{"formula": "a-InGaZnO4", "case": "Zn atom (bonded to 4 O; to 5 O without the defect; 3.93 Å from the defect) at an O vacancy (charge +2; the missing O was bonded to 2 In and 1 Zn; nearest metals In at 2.0 Å, In at 2.1 Å, Zn at 2.8 Å, Zn at 3.5 Å and Ga at 3.6 Å)", "xc": "HSE06 on r2SCAN geometries", "remark": "such values missed their lab check; a learned potential made the glass; includes a lasting rearrangement of the glass", "zinc-67 quadrupolar coupling C_Q [MHz]": -35.2}